First-principles data

hafnium monosilicide/zinc telluride (001)
functional: r2SCAN with HSE06 band edges
remark: this method failed a lab check: a barrier's change between two contacts on one III–V crystal; this method failed a lab check: a barrier's change between two nitrides or other such compounds on Si or Ge
Schottky barrier height for electrons: 1.23 eV
Schottky barrier height for holes: 0.731 eV

Cr3FeAs4 (space group #6), spin-restricted
functional: DFT (r2SCAN)
ρ: 7.72 g/cm3
cohesive energy E_c: 3.29 eV/atom
total density of states (TDOS) at E_F: 1.234 per eV per atom

PrMg2(110)/cubic cadmium sulfide (110)
functional: r2SCAN+rVV10
remark: this method failed a lab check: work of separation
ideal work of separation: 1.80 J/m2

tantalum disilicide (0001)/zirconium disulfide (0001)
functional: r2SCAN+rVV10
shortest nearest-neighbour distance across the interface: 2.37 Å
interfacial dipole energy: -1.02 eV

F-43m GaP(100) on P212121 As2O5(100)
functional: r2SCAN+rVV10 with HSE06 band edges
valence band step from As2O5 to GaP: 3.83 eV
conduction band step from As2O5 to GaP: 2.26 eV

tungsten(110)–lithium tantalate (10−10) interface
functional: r2SCAN+rVV10
remark: this method failed a lab check: a work of adhesion's change between two substrates
ideal work of separation: 1.81 J/m2
work of adhesion W_ad (at most 2γ_metal): 1.81 J/m2
θ_c: 122 degrees

Fm-3m TiN(100) on Pm-3m YPt3(100), fit 2
functional: r2SCAN+rVV10
ideal work of separation: 2.51 J/m2
shortest nearest-neighbour distance across the interface: 2.25 Å
work function difference (TiN minus YPt3): -2.51 eV

cobalt aluminide (110)/Ga2AsP(100) [zincblende (110)]
functional: r2SCAN+rVV10
shortest nearest-neighbour distance across the interface: 2.20 Å
interfacial dipole energy: 0.758 eV

Zr3Ti on amorphous ZrO2
functional: DFT (r2SCAN)
remark: a learned potential made the glass
Φ_m,vac (separated metal slab): 3.48 eV
unrelaxed work of adhesion: 4.30 J/m2

platinum diselenide (0001)/magnesium selenide (100)
functional: r2SCAN+rVV10
remark: this method failed a lab check: work of separation
ideal work of separation: 0.309 J/m2

nickel ditelluride (0001)/Pt2B(0001)
functional: r2SCAN+rVV10
ideal work of separation: 2.10 J/m2
shortest nearest-neighbour distance across the interface: 2.59 Å
work function difference (NiTe2 minus Pt2B): -0.741 eV

In0.625Ga0.375As/In0.75Ga0.25As0.625P0.375 on InP(110)
functional: HSE06 with spin–orbit coupling
conduction band step from In0.625Ga0.375As to In0.75Ga0.25As0.625P0.375: 0.109 eV
valence band step from In0.75Ga0.25As0.625P0.375 to In0.625Ga0.375As: 0.162 eV
calculated band gap E_g of In0.625Ga0.375As: 0.553 eV
calculated band gap E_g of In0.75Ga0.25As0.625P0.375: 0.824 eV